First-principles data

compound	space group	functional	refractive index n	birefringence Δn	lab value
TlAgTiTe3	P2_1/m	r2SCAN, of the electrons alone, at long wavelengths	4.401	1.555	-
CsMgTaO4	Pna2_1	r2SCAN, of the electrons alone, at long wavelengths	1.617	0.011	-
bismuth scandium oxide	R3m	r2SCAN, of the electrons alone, at long wavelengths	2.187	0.074	-
BaGa2Si2O8	C2/c	r2SCAN, of the electrons alone, at long wavelengths	1.644	0.016	-
kalistrontite (potassium strontium sulfate)	-	r2SCAN, of the electrons alone, at long wavelengths	1.576	0.022	refractive index 1.569 (kalistrontite, at 589 nm)
Tl2BaSnSe4	I-42m	r2SCAN, of the electrons alone	2.746	0.171	-
Li4BN2Cl	P4/mmm	r2SCAN, of the electrons alone, at long wavelengths	1.684	0.146	-
calcium metatantalate	P-31m	r2SCAN, of the electrons alone, at long wavelengths	1.992	0.331	-
CaLaGaO4	Cmc2_1	r2SCAN, of the electrons alone, at long wavelengths	2.047	0.047	-
palladium phosphide sulfide	Pbcn	r2SCAN, of the electrons alone, at long wavelengths	3.378	1.128	-
neodymium orthotantalate	P2_1	PBEsol, of the electrons alone, at long wavelengths	2.261	0.051	-
CaPO3F	P21/m	r2SCAN, of the electrons alone, at long wavelengths	1.568	0.074	-
RbK2TbCl6	R3	r2SCAN, of the electrons alone, at long wavelengths	1.544	0.005	-
Na2PdO3	C2/m	r2SCAN, of the electrons alone, at long wavelengths	2.360	0.629	-
BaSrTi2O6	Cm	r2SCAN, of the electrons alone, at long wavelengths	2.319	0.069	Ba0.5Sr0.5TiO3 (alloy, Pm-3m): refractive index 2.45 (film, at 470 nm, 298 K)
tetragonal samarium orthovanadate	I4_1/amd	r2SCAN, of the electrons alone, at long wavelengths	1.987	0.199	-